DFT results

| crystal | symmetry | system | method | result |
|---|---|---|---|---|
| tetragonal InMnSi | P4/nmm | - | r²SCAN | mean atomic volume 16.7 Å³ per atom |
| Cu3MnRh4O9 | P-6m2 | - | r²SCAN+U | bulk modulus K 195 GPa |
| Ba2HfSe4 | Cmce | no spin | r²SCAN | crystal density 5.82 g/cm^3; cohesive energy per atom 4.97 eV per atom |
| Li8RhS6 | R-3 | - | r²SCAN | net magnetic moment μ 0.07 μ_B/atom |
| CaPt3P2F2 | C2/m | no spin | r²SCAN | enthalpy of formation -1.86 eV per atom |
| cubic Co7Ti | Fm-3m | - | r²SCAN | bulk modulus K 192 GPa |
| Sr3N2 | R-3c | - | r²SCAN | mean atomic volume 22.5 Å³ per atom |
| MgNiGe3As4 | P63/mmc | - | r²SCAN+rVV10 | mean atomic volume 19.8 Å³ per atom |